| compound | symmetry | case | method | remark | electronic density of states near the Fermi level (within about 0.4 eV) [states/eV per atom] |
|---|---|---|---|---|---|
| AlC3Ti2W2 | P-6m2, hexagonal | Cd dopant on an Al site (CdAl) (next to 6 Al and 6 W), 12.5% Cd | r2SCAN | doubtful: the cells may differ in a second way, such as a distortion that only some of them made, so their differences needn't come from the stated change | 0.440 |